First-principles data

* Zn3SeTe2 in #21: PET-OMat-S (machine-learned potential) compression modulus 52 GPa
* sodium hydroxide in #57: PBEsol+D3 calculated bandgap 3.63 eV
* indium scandium oxide InScO3 in #161: PBEsol average electron effective mass 0.39 m_e
* TiMoN2 in R-3m: AM05 mean density of states in a window of roughly ±0.2 eV centred on EF 0.557 states/eV per atom, mean magnitude of the group velocity on the Fermi surface 5.356 10⁵ m/s